DFT results

compound	case	functional	remark	Ga 2p core-level shift (CLS) from the mean Ga binding energy in the pristine film [eV]
reduced-density amorphous InGaZnO4 (ρ = 5.24 g cm⁻³)	Ga atom (with a share of the trapped electrons; neighbours O at 1.86, 1.88 and 1.88 Å; nearest metal In at 2.70 Å; 3.15 Å from the defect) at interstitial H (charge -1; as a hydroxyl; nearest metals In at 2.4 Å, In at 2.5 Å, Zn at 2.6 Å, Zn at 2.8 Å and Ga at 3.1 Å)	r2SCAN ΔSCF	not checked against measurements; a learned potential made the glass; metals trap two of the electrons, and in HSE06 such forms are almost never as stable as charge +1; includes a lasting rearrangement of the glass; without the cell's charged background, about 0.2 eV higher per unit of positive charge	-0.73